First-principles data

compound & space group & system & method & remark & result \\
\hline
Mg2Pd5Ga3 & R-3m, #166 & - & PBEsol & - & V/N 14.7 Å^3/atom \\
BaAuPb3 & I4mm, #107 & - & r2SCAN & metallic, and in good metals electrons carry most of the heat & κ_e (Wiedemann–Franz, 300 K) 24.00 W/mK; Debye-averaged speed of sound 1.11 km s⁻¹; maximum sound velocity over all directions 2.52 km s⁻¹; minimum sound velocity over all directions 0.72 km s⁻¹; longitudinal acoustic impedance of the polycrystalline aggregate 24.1 MRayl; minimum lattice thermal conductivity at room temperature (Cahill model) 0.24 W/mK \\
Ba2PdTl & Amm2 & - & r2SCAN & - & total magnetic moment per atom 0.00 μB per atom \\
LaOs2SiP & I4mm, #107 & - & optB86b-vdW & - & crystal density 11.04 g/cm^3; decomposition energy (negative if stable) 26 meV/atom; density of states at the Fermi level 0.48 per eV per atom \\
skutterudite rhodium triarsenide & - & - & r²SCAN+rVV10 & - & E_form -0.50 eV per atom \\
SrYPd4Ga2 & P-6m2 & wavelength: 800, thickness: 10 & PBEsol, from the optical spectrum & - & plasma frequency ω_p of the free electrons 5.14 eV \\
Li7Ge2VO10 & Cm & - & r²SCAN, static, by perturbation theory & - & powder average of the second-order non-linear coefficient d at zero frequency 0.66 pm/V; maximum co-polarised NLO coefficient d in the static limit 0.91 pm/V \\
NaTlSe & P4/nmm & - & r2SCAN & - & E_form -0.82 eV per atom \\
Zr3Ni & Cmcm, #63 & - & PBEsol & - & 300 K nanowire resistivity for a square cross section 8 nm on a side 71.6 micro-ohm cm \\
Li2Pd3Ag & P-3m1, #164 & - & r2SCAN & - & ρ_el-ph (T = 300 K, lowest-resistivity direction) 3.13 micro-ohm cm; electrical resistivity anisotropy ratio (max/min) 4.33; ρ_ph(77 K) from Ziman's formula with r2SCAN 0.69 micro-ohm cm; temperature coefficient of the phonon-limited resistivity at room temperature in r2SCAN 0.363 % per K; r2SCAN Drude scattering time τ at room temperature 31.9 fs; plasma energy ħω_p (r2SCAN) 6.04 eV \\
RbBa3Bi4O12 & Im-3m, #229 & - & r2SCAN & - & crystal density 7.79 g/cm^3; decomposition energy (negative if stable) -2 meV/atom; atomisation energy per atom 4.33 eV per atom; density of states at the Fermi level 0.11 per eV per atom \\
ScZr2Ge & Cmcm, #63 & - & PBEsol & - & total magnetic moment per atom 0.00 μB per atom \\
LiBaBi & P4/nmm, #129 & - & r²SCAN+rVV10 & - & total magnetic moment per atom 0.00 μB per atom \\
Tl2DyCuTe3 & R3m, #160 & - & HSE06 & 4f levels left out & calculated smallest direct gap 1.75 eV \\
Fe7GaN8 & F-43m & - & r²SCANh & - & energy gap at the r²SCANh level 1.60 eV \\
La2Ga2I & P6_3/mmc, #194 & - & r²SCAN+rVV10 & - & E_form -1.11 eV per atom \\